Computed values

MACE-MPA-0 (machine-learned potential) gives ScCo2Ga4 (No. 166) a volume of 14.9 Å³ per atom.
LDA+U gives YCuF6 (No. 148) a volume of 12.4 Å³ per atom.
PBEsol predicts that ScFe6Ge4 (No. 166) (moments aligned in the same direction) has a volume of 12.6 Å³ per atom.
PBEsol gives Sr4Ni5Pd3Sn2Ge6 (Fmm2) a volume of 18.5 Å³ per atom.
OFR2 predicts that MoNi5 (No. 189) (under an applied pressure of 20 GPa) has a volume of 10.4 Å³ per atom.
r²SCAN gives Gd3HfO (No. 115) a volume of 23.3 Å³ per atom.
PBEsol gives MgFeRh4Al2 (No. 123) a volume of 13.4 Å³ per atom.
PET-OMAD-S (machine-learned potential) predicts that TlCuTiS3 (No. 11) has a volume of 19.8 Å³ per atom.